Computed values

1. Si–F cleavage reaction of SiH<sub>3</sub>-F with OH⁻ in water, associative pathway, 3 additional explicit waters, etchant concentration 1 mol/L: LC-ωPBE-D3(BJ)/SMD//B3LYP-D4 (remark: this method missed its lab check; no saddle was found, so a constrained structure stands in for it; in ωB97M-V/SMD it lies below a neighboring minimum, so is no barrier from that side) ΔG at 25 °C from the separated reactants to the first transition state (Si–O bond formation with hydrogen transfer) 30.6 kJ/mol
2. InP (F-43m), in shear on (111) along [1-10], other stresses relaxed: r²SCAN (remark: this method missed its lab check) τ<sub>ideal</sub> (true shear stress, first peak) 5.41 GPa, τ<sub>ideal</sub>/G 0.201